r2SCAN molecular dynamics gives the recoil ejection of N from the surface of pristine Mo(110) after an uptake of 7.2 N atoms nm⁻² (single recoil event of 6.784 eV, outermost N knocked outward at 0° to the surface normal, 3 N-Mo bonds to the substrate, 0.84 nm² supercell at 0 K) a ΔPE at 5.86 fs of 2.03 eV, a ΔPE at 13.96 fs of 4.86 eV, a ΔPE at 27.21 fs of 5.85 eV, a ΔPE at 44.06 fs of 6.18 eV and a ΔPE at 69.32 fs of 6.30 eV.